Computed values

DFT (PBEsol) predicts that zinc-blende ZnS (No. 216) (under +2.25% shear between [110] and [001]) has a frequency of the lowest Γ-point optical mode (negative values denote imaginary frequencies) of 277.7 cm-1, a mean electronic dielectric constant ε∞ of 6.068 and a polarization-averaged long-wavelength refractive index of 2.463. In the lab, unstrained ZnS (cubic, F-43m) shows a refractive index of 2.35 (at 633 nm, bulk). In the lab, unstrained ZnS (zinc blende, F-43m) shows an electronic permittivity of 5.1.